Calculated properties

Within vdW-DF2, Hf$_5$TiMo$_2$Ga$_4$ [Cm] (remark: doubtful: it includes the strain energy of another functional's geometry) is found to have an energy of mixing from Ti3MoGa2 and Hf3MoGa2 in the Cmmm structure of 15.66 meV/atom.